DFT results

Formula, Symmetry, Case, Functional, Remark, γ_surf [J/m2]
PbGa₂Te, I-42d, (111) surface, r2SCAN+rVV10, -, 0.53
YRu3B2, P6/mmm, (11-21) surface, PBEsol, -, 2.45
Ir₃Os, Pm-3m, (211) surface, r2SCAN, -, 3.14
Ag3Au2Sn, R32, (11-20) surface, r2SCAN, -, 0.68
Ti3ZnN, Cmcm, (011) surface, r2SCAN+rVV10, -, 2.36
CrSc₃O₆, R-3, (0001) surface, r2SCAN, may be polar, 1.74
La3SnS6, Cmc21, (021) surface, r2SCAN+rVV10, -, 0.55
MgGeB₂O₆, R-3, (2-1-16) surface, r2SCAN, -, 1.19
Co₂FeMn, P4/mmm, (221) surface, r2SCAN, -, 2.71
Nb3Ga2, P4/mbm, (100) surface, r2SCAN, -, 2.40
Ti₁₂Zr₆O, R-3m, (10-10) surface, r2SCAN, -, 2.00
HgTl5Te2, I4/mcm, (100) surface, r2SCAN, -, 0.23